Computed values

formula & case & functional & remark & result \\
\hline
indium gallium oxide (amorphous, 2 In per 1 Ga) & In atom (bonded to 5 O at 2.03 to 2.19 Å), pristine structure from quench run 2 & LAK on r²SCAN geometries & such values missed their lab check, which had only other elements; a learned potential made the glass & C_Q(¹¹⁵In) 158 MHz \\
amorphous oxide with a metal composition of In:Ga:Zn = 3:1:1 & In atom (with a share of the trapped electrons; neighbours O at 2.04, 2.06, 2.17 and 2.36 Å; nearest metal Ga at 2.66 Å; 1.77 Å from the defect) at an O vacancy (charge 0; the missing O was bonded to 3 In and 1 Ga; nearest metals Ga at 1.6 Å, In at 1.8 Å, In at 2.4 Å, In at 2.7 Å and In at 3.4 Å) & LAK on r²SCAN geometries & such values missed their lab check, which had only other elements; a learned potential made the glass & C_Q(¹¹⁵In) -225 MHz; η_Q 0.61 \\
a-InGaZnO4 obtained at a quenching rate of 3 K ps⁻¹ & In atom (bonded to 6 O; 3.12 Å from the defect) at interstitial H (charge +1; as a hydroxyl; nearest metals Ga at 2.5 Å, Ga at 2.5 Å, In at 2.7 Å, In at 2.7 Å and In at 3.0 Å) & LAK on r²SCAN geometries & such values missed their lab check, which had only other elements; a learned potential made the glass & C_Q(¹¹⁵In) 279 MHz \\
In2O3 in the amorphous state & In atom (bonded to 6 O; 3.86 Å from the defect) at interstitial H (charge -1; as a hydroxyl; nearest metals In at 2.6 Å, In at 2.7 Å, In at 2.8 Å, In at 2.9 Å and In at 2.9 Å) & HSE06 on r²SCAN geometries & such values missed their lab check, which had only other elements; a learned potential made the glass; it may ionize in a larger cell; metals trap two of the electrons, and in HSE06 such forms are almost never as stable as charge +1; includes a lasting rearrangement of the glass & C_Q(¹¹⁵In) 130 MHz \\
indium gallium oxide (amorphous, 1 In per 1 Ga) & In atom (bonded to 6 O; 2.92 Å from the defect) at an O vacancy holding two H (charge +2; as one H on metal and a hydroxyl; the missing O was bonded to 2 In and 1 Ga; nearest metals Ga at 1.9 Å, In at 2.3 Å, In at 2.3 Å, Ga at 3.6 Å and In at 3.7 Å) & LAK on r²SCAN geometries & such values missed their lab check, which had only other elements; a learned potential made the glass & C_Q(¹¹⁵In) -195 MHz \\
amorphous In-Ga oxide (In:Ga = 3:1) & In atom (bonded to 6 O at 2.06 to 2.30 Å), defect-free, quenched sample 2 & r²SCAN & such values missed their lab check, which had only other elements; a learned potential made the glass & C_Q(¹¹⁵In) 204 MHz; η_Q 0.81 \\
amorphous oxide with a metal composition of In:Ga:Zn = 2:1:1 & In atom (bonded to 5 O; to 6 O without the defect; 3.53 Å from the defect) at an O vacancy (charge +2; the missing O was bonded to 3 In; nearest metals In at 2.2 Å, In at 2.5 Å, Ga at 2.7 Å, Zn at 2.7 Å and Zn at 2.8 Å) & r²SCAN & such values missed their lab check, which had only other elements; a learned potential made the glass; includes a lasting rearrangement of the glass & C_Q(¹¹⁵In) -328 MHz; η_Q 0.84 \\
indium zinc oxide (amorphous, 2 In per 1 Zn) & In atom (bonded to 5 O; 2.73 Å from the defect) at interstitial H (charge -1; as a hydroxyl; nearest metals In at 2.6 Å, Zn at 2.7 Å, In at 2.7 Å, In at 2.7 Å and Zn at 2.8 Å) & r²SCAN & such values missed their lab check, which had only other elements; a learned potential made the glass; it may ionize in a larger cell; metals trap two of the electrons, and in HSE06 such forms are almost never as stable as charge +1 & C_Q(¹¹⁵In) -219 MHz; η_Q 0.16 \\
amorphous In-Ga-Zn oxide (In:Ga:Zn = 4:2:3) & In atom (bonded to 6 O; to 4 O without the defect; 2.76 Å from the defect) at interstitial H (charge +1; as a hydroxyl; nearest metals Zn at 2.4 Å, Zn at 2.5 Å, Zn at 2.6 Å, In at 2.8 Å and In at 3.6 Å) & LAK on r²SCAN geometries & such values missed their lab check, which had only other elements; a learned potential made the glass; includes a lasting rearrangement of the glass & C_Q(¹¹⁵In) -204 MHz \\
amorphous oxide with a metal composition of In:Ga:Zn = 3:1:2 & In atom (bonded to 5 O; 3.40 Å from the defect) at interstitial H (charge -1; as H on metal; nearest metals Zn at 1.7 Å, Ga at 1.8 Å, In at 2.6 Å, Ga at 3.2 Å and Zn at 3.2 Å) & LAK on r²SCAN geometries & such values missed their lab check, which had only other elements; a learned potential made the glass; usually not the lowest form at this charge & C_Q(¹¹⁵In) -292 MHz \\